zinc blende gallium monoarsenide [F-43m], As–Ga complex (As_Ga–Ga_As), charge +1, spin 1/2, about Cs symmetry, nucleus: As with 3 As at 2.47 Å and 1 Ga at 2.52 Å, part of the defect, 2.52 Å from the atom with the most spin by r2SCAN on HSE06 geometries (remark: probably depends on the cell's size; sensitive to the k-mesh) -> quadrupole coupling constant e²qQ/h of ⁷⁵As -116 MHz, Voronoi atomic spin population ρ 0.003 electrons